Computed values

Bi2MnFeO6 (space group P1) was studied in r2SCAN (remark: the magnetic order is undecided), where its net moment equals 0.40 μB/atom.

Within r2SCAN, Tl$_{2}$GeS$_{3}$ (space group Cmc2$_{1}$) is found to have a net moment of 0.00 μB/atom.